Simulation summary

Crystal, Space group, Case, Theory, Result
Ga5PN2Sb2, R3m, -, HSE06 hybrid DFT, density of states N(E) averaged over approximately E_F ± 0.2 eV 0.144 states/eV per atom
Sn3SSe5, P3m1, P = 2 GPa, r2SCAN+D3(BJ), lowest optical phonon frequency at Γ (imaginary shown as negative) 25.47 cm^-1
Ti2GaN, R-3m, -, PET-OMat-S (machine-learned potential), E_f -1.2 eV atom⁻¹
AgZn2InS4, I-42m, -, TM, E_f -0.6 eV atom⁻¹